Simulation summary

Q: What does HSE06 give for the point defect As_Se in SiSe2 in I-42d?
A: The E(+/0) - E_VBM is 0.35 eV, the E_CBM - E(+/0) is 2.93 eV, the E(0/-) - E_VBM is 1.61 eV and the E_CBM - E(0/-) is 1.66 eV.

Task: estimate the HSE06 result for Mg on Sc's site in Sc4C3 in I-43d.
Answer: E(0/-) - E_VBM 0.00 eV and E_CBM - E(0/-) 1.01 eV

Q: What does HSE06 give for the point defect Tb_Nd in NdEr3S6 in P2_1/m (remark: 4f levels left out)?
A: The E(2+/0) - E_VBM is 0.10 eV and the E_CBM - E(2+/0) is 1.70 eV.

Q: What does r2SCAN with HSE06 band edges give for interstitial H in YAB (YAl3(BO3)4) in R32?
A: The E(+/-) - E_VBM is 4.14 eV and the E_CBM - E(+/-) is 3.23 eV.